First-principles data

r2SCAN gives the (100) surface plane of S₃Sc₂ (#70) an IP of 5.8 eV.
r2SCAN+rVV10 gives the (100) surface of RuAsTe (P21/c) an IP of 5.2 eV.
r2SCAN gives the (112) surface of AgReO4 (I41/a) an IP of 7.3 eV.
r2SCAN gives the (010) surface plane of Ag₂GeS₄Sr (#23) an IP of 5.5 eV.
r2SCAN gives the (100) surface of NaGeTe2 (P-1) an IP of 4.0 eV.
r2SCAN predicts that the (12̄0) surface plane of Ce₇La₄O₂₀ (#2) has an IP of 6.0 eV.
r2SCAN gives the (111) surface plane of F₄SrZn (#15) an IP of 7.8 eV.
r2SCAN gives the (100) surface plane of O₄TaV (#109) an IP of 5.2 eV.